Compound & System & Functional & Remark & Arrhenius-form activation energy for release of the gaseous product from the surface at 250 °C [eV] & log10 of the desorption rate constant of the gaseous product in s⁻¹ at 250 °C \\
\hline
amorphous HfO$_{2}$ with 6.7 OH/nm² & reaction C2H5S* + H2O → EtSH + OH* at a full inhibitor layer of ethanethiol (bound by EtSH + OH* → C2H5S* + H2O; 3.3 per nm²), 1.19 nm² cell, gas at 10 Pa & transition-state theory on HSE06-D3(BJ)//r2SCAN+rVV10 & r2SCAN+rVV10 missed its lab check on layers' densities and losses; one patch of a glass that a learned potential made; the reference surface relaxed to a lower form & 0.69 & 10.5 \\